crystal & space group & system & method & WF [eV] \\
\hline
orthorhombic Zr$_2$Al$_3$ & No. 65 & (111) surface plane & r2SCAN & 4.04 \\
orthorhombic CeIrGe & No. 62 & (100) surface plane & r2SCAN & 2.26 \\
cubic Ir$_7$Al & No. 225 & (110) surface plane & r2SCAN & 4.92 \\
tetragonal Rh$_2$HfGa & No. 139 & (112) surface plane & r2SCAN & 4.38 \\
tetragonal LaPd$_2$Sb$_2$ & No. 129 & (100) surface plane & r2SCAN & 4.15 \\
monoclinic HfZrO & No. 14 & (001) surface plane & r2SCAN & 3.21 \\
tetragonal Mg$_2$AgIn & No. 123 & (102) surface plane & r2SCAN & 3.97 \\
tetragonal YZrRu$_2$ & No. 123 & (111) surface plane & r²SCAN+rVV10 & 3.57 \\
hexagonal Ni$_2$ZrGe & No. 194 & (10$\bar{1}$2) surface plane & r2SCAN & 3.99 \\
tetragonal ZrZn$_2$In & No. 123 & (110) surface plane & r2SCAN & 4.16 \\
orthorhombic Y$_3$Ni & No. 62 & (021) surface plane & r2SCAN & 3.21 \\
rhombohedral Fe$_4$RhGa$_2$ & No. 166 & (11$\bar{2}$0) surface plane & r2SCAN & 4.69 \\
MgHf4N5 & C2/m & (101) surface & r2SCAN & 1.93 \\
Hf2TiN2 & C2/m & (201) surface & r2SCAN & 2.80 \\
orthorhombic MoPt$_3$Si$_4$ & No. 62 & (001) surface plane & r2SCAN & 4.76 \\
monoclinic La$_3$Pd$_4$In$_7$ & No. 12 & (20$\bar{1}$) surface plane & r²SCAN+rVV10 & 3.99 \\